Relaxed structures from a DFT study of the Cd vacancy at the Te core of the 30° Shockley partial in CdTe (F-43m)

They can include metastable forms and reference structures, such as a clean host or a free molecule. Learned potentials proposed many of the starting structures, and made any amorphous part.

The defect in the dipole's cell (Cd287Te288, charge +3, net moment 1 μB), relaxed in r2SCAN:
575
Lattice="24.8616 -22.7179 1.0841 23.4425 22.7179 -1.3517 0 0 18.5481" pbc="T T T"
Cd 33.165 11.843 -0.666
Te 30.506 10.88 -0.552
Cd 17.09 11.773 -0.555
Te 17.128 14.629 -0.551
Te 27.873 7.085 -0.46
Cd 22.458 7.983 -0.453
Cd 30.531 8.05 -0.534
Te 22.463 10.827 -0.49
Cd 25.139 11.79 -0.49
Te 25.171 14.632 -0.461
Cd 19.821 15.561 -0.469
Cd 27.842 15.601 -0.504
Cd 27.95 4.256 -0.367
Te 19.894 18.411 -0.382
Te 27.91 18.439 -0.41
Cd 22.587 19.375 -0.357
Cd 33.466 0.512 -0.149
Cd 31.095 -3.345 0.094
Cd 17.323 0.373 0.127
Te 36.622 -4.195 0.195
Cd 36.6 -7.076 0.313
Cd 15.047 -3.339 0.529
Cd 12.405 -7.141 0.599
Cd 39.336 -3.378 0.606
Te 9.728 -8.049 0.741
Te 12.398 -4.328 0.69
Cd 7.128 -3.276 0.866
Te 39.597 -0.502 0.921
Te 47.619 -0.499 0.881
Cd 44.963 0.464 0.931
Te 7.286 -0.444 1.039
Cd 4.635 0.512 1.085
Te 14.79 -0.563 1.247
Te 4.873 3.339 1.322
Cd 7.578 4.265 1.33
Cd 39.951 4.364 1.324
Te 7.649 7.114 1.433
Te 39.925 7.169 1.408
Te 12.993 3.075 1.549
Cd 10.344 8.037 1.527
Cd 37.228 0.753 1.564
Te 37.246 3.509 1.634
Cd 34.522 8.107 1.628
Te 34.513 10.923 1.647
Cd 13.065 11.816 1.628
Cd 15.598 4.146 1.731
Te 15.733 7.009 1.718
Te 31.881 7.11 1.785
Cd 18.418 7.966 1.809
Te 18.436 10.821 1.767
Te 26.501 10.871 1.826
Cd 21.119 11.772 1.824
Cd 29.169 11.834 1.77
Te 21.161 14.621 1.847
Te 29.188 14.671 1.808
Te 21.264 3.304 1.911
Cd 31.922 4.287 1.866
Te 23.851 7.088 1.868
Cd 26.524 8.036 1.855
Cd 23.843 15.581 1.862
Cd 26.602 19.401 1.918
Te 29.292 3.291 1.961
Cd 23.937 4.258 1.953
Te 23.922 18.425 1.953
Cd 21.677 0.509 2.137
Te 19.07 -0.558 2.172
Te 26.852 -0.488 2.176
Te 34.853 -0.498 2.183
Cd 29.508 0.465 2.162
Cd 24.404 -18.447 2.447
Te 24.381 -4.262 2.374
Te 32.489 -4.257 2.43
Cd 27.055 -3.321 2.362
Te 21.723 -19.424 2.519
Te 24.472 -15.611 2.532
Cd 27.155 -14.658 2.503
Te 27.176 -11.816 2.523
Cd 29.859 -10.875 2.535
Te 21.787 -8.044 2.543
Te 29.848 -8.028 2.488
Cd 24.462 -7.1 2.481
Cd 32.536 -7.117 2.543
Cd 19.109 -3.379 2.456
Cd 35.182 -3.365 2.478
Cd 19.173 -14.633 2.625
Te 35.238 -11.828 2.608
Cd 21.824 -10.878 2.57
Te 37.947 -8.035 2.648
Te 16.524 -4.502 2.624
Te 19.142 -11.81 2.669
Cd 16.468 -7.322 2.682
Cd 13.759 -10.921 2.841
Cd 40.647 -7.144 2.847
Te 13.76 -8.099 2.888
Te 40.705 -4.281 2.925
Cd 43.421 -3.363 3.02
Cd 11.116 -3.198 2.962
Te 11.238 -0.376 3.027
Cd 8.411 -7.074 3.058
Te 8.469 -4.238 3.161
Te 43.607 -0.515 3.237
Cd 40.991 0.51 3.246
Cd 8.636 0.575 3.337
Te 3.333 -0.474 3.418
Cd 0.664 0.478 3.471
Te 41.186 3.315 3.629
Te 8.938 3.382 3.667
Cd 11.693 4.288 3.696
Cd 38.582 8.091 3.741
Te 11.688 7.114 3.87
Te 35.892 7.204 3.936
Te 15.211 -0.712 4.023
Cd 35.849 4.405 3.968
Cd 14.393 8 4.012
Te 14.409 10.857 3.959
Cd 33.167 11.86 3.974
Te 17.213 3.293 4.051
Te 19.813 7.081 4.139
Cd 30.53 8.058 4.106
Te 22.48 10.858 4.147
Te 30.509 10.89 4.085
Cd 17.098 11.781 4.077
Cd 25.158 11.808 4.149
Te 17.132 14.636 4.083
Cd 27.858 15.608 4.136
Te 33.273 3.32 4.191
Cd 19.893 4.25 4.21
Te 27.872 7.09 4.177
Cd 22.497 8.019 4.184
Te 25.185 14.649 4.178
Cd 19.825 15.563 4.165
Te 27.93 18.451 4.233
Te 25.283 3.299 4.29
Cd 27.943 4.258 4.271
Te 19.895 18.412 4.251
Cd 22.587 19.375 4.272
Cd 17.771 0.553 4.382
Te 22.877 -0.486 4.517
Te 30.857 -0.503 4.5
Cd 25.536 0.476 4.502
Cd 33.474 0.514 4.495
Cd 28.412 -18.439 4.734
Te 28.416 -4.258 4.694
Cd 23.067 -3.318 4.702
Cd 31.098 -3.341 4.736
Te 25.726 -19.405 4.761
Cd 20.43 -18.443 4.844
Te 28.492 -15.601 4.821
Cd 31.181 -14.657 4.837
Cd 25.832 -10.877 4.841
Te 25.806 -8.036 4.806
Cd 28.485 -7.102 4.801
Te 20.408 -4.293 4.799
Te 36.62 -4.2 4.834
Cd 15.125 -3.529 4.841
Te 20.468 -15.613 4.938
Cd 23.149 -14.658 4.856
Te 23.152 -11.822 4.889
Te 31.211 -11.81 4.857
Cd 33.907 -10.899 4.937
Te 33.913 -8.035 4.871
Cd 20.458 -7.13 4.876
Cd 17.813 -10.923 5.019
Te 17.796 -8.096 5.042
Cd 36.597 -7.082 4.952
Te 15.119 -11.808 5.155
Cd 12.414 -7.143 5.197
Te 12.442 -4.306 5.218
Cd 39.333 -3.38 5.245
Cd 12.788 0.477 5.186
Te 9.734 -8.027 5.371
Cd 7.164 -3.343 5.51
Te 47.617 -0.499 5.507
Te 39.599 -0.503 5.56
Cd 44.962 0.468 5.563
Te 7.372 -0.475 5.676
Cd 4.674 0.492 5.732
Te 13.08 3.215 6.016
Te 4.9 3.323 5.968
Cd 7.586 4.301 5.968
Cd 39.949 4.365 5.964
Te 39.924 7.169 6.048
Te 7.656 7.13 6.09
Cd 37.231 0.753 6.208
Cd 10.374 7.983 6.229
Te 37.245 3.509 6.275
Cd 15.77 4.158 6.317
Te 15.743 7.016 6.342
Cd 34.526 8.119 6.262
Te 34.524 10.937 6.279
Cd 13.064 11.811 6.27
Te 31.885 7.114 6.42
Cd 18.424 7.983 6.445
Te 18.438 10.833 6.404
Cd 29.177 11.85 6.409
Te 29.217 14.691 6.444
Cd 31.921 4.291 6.501
Te 23.85 7.076 6.507
Cd 26.522 8.036 6.494
Te 26.509 10.874 6.464
Cd 21.123 11.778 6.464
Te 21.16 14.625 6.485
Cd 23.842 15.581 6.499
Te 21.235 3.292 6.561
Te 29.29 3.294 6.598
Cd 23.918 4.239 6.597
Te 23.913 18.424 6.585
Cd 26.588 19.4 6.555
Te 18.809 -0.53 6.79
Te 26.856 -0.49 6.837
Te 34.857 -0.499 6.827
Cd 21.489 0.473 6.795
Cd 29.511 0.469 6.81
Te 24.393 -4.263 7.032
Cd 27.066 -3.324 7.012
Cd 24.401 -18.446 7.082
Cd 27.149 -14.654 7.136
Te 29.847 -8.027 7.126
Cd 24.468 -7.102 7.129
Te 32.489 -4.256 7.07
Cd 19.025 -3.379 7.087
Cd 35.183 -3.366 7.117
Te 21.721 -19.42 7.156
Te 24.468 -15.61 7.17
Te 27.172 -11.813 7.162
Cd 21.83 -10.877 7.218
Cd 29.855 -10.874 7.167
Te 21.793 -8.044 7.203
Cd 32.535 -7.115 7.176
Cd 19.176 -14.646 7.274
Te 35.249 -11.87 7.264
Te 19.154 -11.824 7.334
Te 37.948 -8.041 7.285
Cd 16.418 -7.119 7.326
Te 16.349 -4.278 7.28
Cd 13.765 -10.87 7.476
Te 13.742 -8.04 7.528
Cd 40.648 -7.147 7.484
Te 40.707 -4.283 7.561
Cd 11.325 -3.338 7.633
Cd 8.443 -7.035 7.705
Cd 43.423 -3.364 7.655
Te 8.582 -4.185 7.794
Te 12.114 -0.551 7.789
Te 43.613 -0.517 7.871
Cd 40.997 0.51 7.884
Te 3.326 -0.476 8.043
Cd 0.655 0.478 8.095
Cd 8.184 0.706 8.066
Te 8.998 3.345 8.296
Te 41.188 3.316 8.267
Cd 11.826 4.011 8.441
Cd 38.578 8.107 8.374
Te 11.724 6.913 8.517
Cd 35.845 4.412 8.604
Te 35.89 7.211 8.572
Te 14.401 10.824 8.594
Cd 33.154 11.829 8.607
Cd 14.378 7.962 8.652
Cd 30.521 8.042 8.741
Te 30.495 10.872 8.722
Cd 17.087 11.771 8.716
Te 17.127 14.628 8.721
Te 17.13 3.33 8.75
Te 33.27 3.321 8.828
Te 19.798 7.066 8.775
Te 27.863 7.077 8.815
Cd 22.486 8.004 8.82
Te 22.475 10.845 8.783
Cd 25.152 11.797 8.784
Te 25.179 14.638 8.812
Cd 19.82 15.562 8.803
Cd 27.851 15.597 8.767
Te 25.269 3.29 8.929
Cd 19.859 4.232 8.861
Cd 27.931 4.246 8.908
Te 19.894 18.412 8.888
Te 27.919 18.439 8.854
Cd 22.587 19.374 8.912
Cd 17.58 0.597 9.036
Te 14.583 -0.668 9.113
Te 22.8 -0.487 9.135
Te 30.853 -0.505 9.145
Cd 25.474 0.465 9.128
Cd 33.47 0.515 9.135
Te 28.418 -4.261 9.344
Cd 23.031 -3.316 9.331
Te 25.723 -19.408 9.392
Cd 28.406 -18.442 9.366
Cd 28.488 -7.106 9.443
Te 20.36 -4.266 9.418
Cd 31.1 -3.343 9.378
Cd 20.432 -18.442 9.487
Te 28.484 -15.604 9.45
Cd 23.15 -14.655 9.497
Cd 31.16 -14.64 9.478
Te 23.154 -11.819 9.537
Te 31.21 -11.799 9.49
Cd 25.834 -10.876 9.484
Te 25.808 -8.035 9.453
Te 33.916 -8.027 9.503
Cd 20.433 -7.108 9.513
Te 36.624 -4.202 9.47
Te 20.471 -15.612 9.589
Cd 17.795 -10.871 9.642
Cd 33.906 -10.885 9.561
Te 17.757 -8.039 9.646
Cd 36.603 -7.084 9.589
Cd 14.955 -3.491 9.645
Te 15.112 -11.79 9.786
Cd 12.385 -7.2 9.881
Cd 39.336 -3.381 9.88
Te 9.702 -8.062 10.017
Te 12.326 -4.373 10.039
Cd 7.158 -3.36 10.113
Te 47.629 -0.5 10.145
Te 39.598 -0.504 10.192
Cd 44.97 0.459 10.199
Te 7.278 -0.504 10.382
Cd 4.607 0.49 10.394
Te 4.896 3.321 10.589
Cd 7.585 4.292 10.613
Cd 39.951 4.375 10.597
Te 7.658 7.125 10.7
Te 39.923 7.181 10.679
Cd 37.234 0.759 10.838
Cd 10.376 7.986 10.79
Te 13.125 3.204 10.892
Te 37.247 3.515 10.908
Cd 34.519 8.111 10.902
Te 34.516 10.928 10.919
Cd 13.07 11.8 10.904
Te 15.757 7.064 10.999
Te 18.443 10.847 11.042
Cd 15.776 4.226 11.104
Cd 31.912 4.283 11.139
Te 23.834 7.063 11.146
Te 31.879 7.106 11.058
Cd 18.446 8.001 11.092
Cd 26.507 8.014 11.133
Te 26.487 10.85 11.103
Cd 21.129 11.785 11.099
Cd 29.155 11.81 11.05
Te 21.163 14.63 11.12
Te 29.163 14.645 11.087
Cd 23.845 15.584 11.135
Te 21.214 3.286 11.2
Te 29.278 3.287 11.235
Cd 23.899 4.226 11.235
Te 23.922 18.426 11.22
Cd 26.604 19.399 11.194
Te 18.679 -0.486 11.427
Cd 21.388 0.455 11.409
Cd 29.474 0.462 11.441
Te 26.812 -0.492 11.463
Te 34.864 -0.499 11.46
Cd 13.541 0.437 11.511
Cd 27.037 -3.323 11.645
Cd 24.406 -18.452 11.72
Te 24.358 -4.252 11.666
Te 32.497 -4.261 11.707
Cd 18.991 -3.323 11.708
Te 21.727 -19.43 11.791
Te 24.475 -15.617 11.805
Cd 27.155 -14.66 11.775
Te 27.181 -11.82 11.796
Cd 29.862 -10.878 11.811
Te 21.77 -8.022 11.838
Te 29.855 -8.032 11.763
Cd 24.45 -7.091 11.763
Cd 32.542 -7.12 11.815
Cd 35.189 -3.366 11.753
Cd 19.166 -14.607 11.907
Te 35.25 -11.871 11.874
Cd 21.816 -10.858 11.853
Te 37.949 -8.049 11.921
Te 16.35 -4.296 11.944
Te 19.132 -11.782 11.964
Cd 16.413 -7.132 11.978
Cd 13.76 -10.891 12.124
Cd 40.647 -7.15 12.122
Te 13.746 -8.068 12.19
Te 40.706 -4.286 12.198
Cd 43.421 -3.367 12.293
Cd 8.388 -7.119 12.358
Cd 11.051 -3.305 12.389
Te 8.402 -4.287 12.46
Te 43.609 -0.519 12.504
Cd 40.993 0.509 12.516
Te 11.12 -0.494 12.65
Te 3.325 -0.478 12.721
Cd 0.656 0.474 12.745
Cd 8.535 0.605 12.702
Te 41.186 3.315 12.897
Te 8.933 3.391 12.944
Cd 38.585 8.103 13.014
Cd 11.682 4.243 13.127
Te 11.7 7.083 13.149
Cd 35.848 4.411 13.24
Te 35.894 7.21 13.209
Te 14.409 10.846 13.241
Cd 14.401 7.986 13.324
Cd 33.161 11.839 13.251
Te 17.203 3.304 13.425
Te 19.805 7.084 13.424
Cd 30.518 8.04 13.38
Te 22.472 10.851 13.422
Te 30.502 10.87 13.362
Cd 17.096 11.777 13.361
Cd 25.149 11.8 13.423
Te 17.13 14.632 13.361
Cd 19.823 15.561 13.441
Cd 27.844 15.603 13.415
Te 33.272 3.321 13.461
Cd 27.92 4.238 13.546
Cd 19.883 4.254 13.52
Te 27.859 7.071 13.453
Cd 22.491 8.014 13.463
Te 25.172 14.64 13.453
Te 19.894 18.411 13.525
Te 27.904 18.441 13.51
Cd 22.588 19.372 13.546
Te 25.255 3.286 13.568
Te 22.724 -0.474 13.767
Te 30.858 -0.508 13.759
Cd 25.411 0.456 13.753
Cd 33.472 0.515 13.762
Te 14.9 -0.483 13.867
Cd 17.524 0.516 13.858
Te 25.73 -19.41 14.029
Cd 28.417 -18.444 14.003
Te 28.417 -4.263 13.963
Cd 22.99 -3.301 13.969
Cd 31.097 -3.344 14.006
Cd 20.431 -18.446 14.113
Te 28.496 -15.605 14.086
Cd 23.151 -14.659 14.126
Cd 31.184 -14.663 14.118
Te 31.216 -11.816 14.128
Cd 25.836 -10.879 14.111
Te 25.81 -8.039 14.072
Te 33.919 -8.043 14.138
Cd 20.412 -7.07 14.149
Cd 28.488 -7.106 14.072
Te 20.311 -4.229 14.054
Te 36.625 -4.204 14.108
Te 20.472 -15.616 14.202
Te 23.157 -11.824 14.154
Cd 33.914 -10.908 14.191
Cd 36.601 -7.087 14.223
Cd 14.981 -3.286 14.239
Cd 17.79 -10.833 14.292
Te 17.739 -7.999 14.321
Te 15.121 -11.796 14.429
Cd 12.396 -7.138 14.519
Cd 39.337 -3.381 14.518
Te 12.384 -4.316 14.641
Te 9.722 -8.053 14.661
Cd 7.125 -3.286 14.802
Te 39.601 -0.504 14.831
Te 47.608 -0.501 14.78
Cd 44.955 0.465 14.834
Te 7.327 -0.455 15.025
Cd 12.439 0.384 15.092
Cd 4.665 0.499 15.058
Te 4.884 3.333 15.239
Cd 39.95 4.361 15.234
Cd 7.582 4.274 15.293
Te 39.926 7.166 15.316
Te 12.971 3.215 15.445
Te 7.654 7.117 15.361
Cd 37.231 0.751 15.474
Te 37.246 3.508 15.545
Cd 10.359 8.006 15.482
Cd 34.526 8.116 15.537
Cd 13.065 11.815 15.545
Te 15.724 6.971 15.647
Te 34.528 10.933 15.557
Cd 15.694 4.089 15.7
Te 31.886 7.111 15.693
Cd 18.399 7.955 15.737
Te 18.428 10.811 15.684
Te 26.491 10.856 15.74
Cd 21.11 11.765 15.74
Cd 29.159 11.82 15.683
Te 29.179 14.655 15.723
Cd 31.92 4.288 15.772
Te 23.838 7.066 15.786
Cd 26.51 8.02 15.771
Te 21.152 14.614 15.76
Cd 23.831 15.574 15.775
Cd 26.577 19.394 15.836
Te 21.226 3.288 15.856
Te 29.289 3.29 15.866
Cd 23.905 4.23 15.885
Te 23.901 18.417 15.863
Te 26.843 -0.495 16.048
Te 34.856 -0.5 16.093
Cd 21.396 0.461 16.116
Cd 29.499 0.464 16.057
Te 24.373 -4.262 16.268
Te 32.491 -4.259 16.338
Cd 27.047 -3.325 16.268
Te 18.709 -0.459 16.256
Te 21.722 -19.423 16.425
Cd 24.404 -18.448 16.35
Te 24.474 -15.613 16.437
Cd 27.155 -14.657 16.405
Te 27.177 -11.816 16.43
Cd 29.86 -10.878 16.439
Te 21.786 -8.038 16.439
Te 29.85 -8.031 16.396
Cd 24.461 -7.1 16.385
Cd 32.537 -7.118 16.441
Cd 35.184 -3.366 16.386
Cd 18.971 -3.288 16.378
Cd 19.176 -14.644 16.53
Te 35.245 -11.851 16.53
Cd 21.83 -10.871 16.476
Te 19.156 -11.822 16.565
Te 37.949 -8.037 16.561
Cd 16.381 -7.002 16.634
Te 16.286 -4.158 16.628
Cd 13.771 -10.876 16.757
Te 13.754 -8.052 16.819
Cd 40.649 -7.146 16.76
Te 40.709 -4.282 16.837
Cd 43.426 -3.364 16.931
Cd 11.101 -3.209 16.948
Cd 8.399 -7.082 16.987
Te 8.455 -4.255 17.093
Te 43.612 -0.516 17.148
Cd 40.995 0.508 17.157
Te 3.288 -0.482 17.332
Cd 8.812 0.434 17.33
Cd 0.632 0.482 17.375
Te 11.452 -0.501 17.52
Te 41.189 3.314 17.538
Te 8.941 3.294 17.584
Cd 38.581 8.086 17.646
Cd 11.676 4.139 17.824
Te 11.696 7.019 17.799
Te 35.89 7.203 17.846
Cd 35.846 4.404 17.877
Cd 14.376 7.978 17.94
Te 14.403 10.838 17.872
Te 17.101 3.174 18.064
Te 33.269 3.319 18.099
Cd 19.783 4.166 18.143
Te 19.778 7.017 18.055
Te 25.293 3.295 18.2
Te 22.891 -0.498 18.353
Te 30.849 -0.507 18.397
Cd 25.544 0.47 18.37
Cd 28.399 -18.434 18.639
Te 20.379 -4.289 18.644
Te 28.413 -4.26 18.599
Cd 23.038 -3.328 18.59
Te 25.715 -19.404 18.667
Te 28.484 -15.595 18.725
Te 25.806 -8.036 18.71
Cd 28.486 -7.105 18.708
Cd 20.434 -18.444 18.755
Te 20.473 -15.614 18.846
Cd 23.154 -14.659 18.764
Cd 31.17 -14.645 18.755
Te 23.156 -11.822 18.794
Te 31.208 -11.801 18.765
Cd 25.837 -10.878 18.751
Cd 33.898 -10.873 18.829
Te 33.912 -8.016 18.776
Cd 20.449 -7.12 18.767
Cd 17.807 -10.911 18.884
Te 17.784 -8.085 18.857
Te 15.121 -11.814 19.058
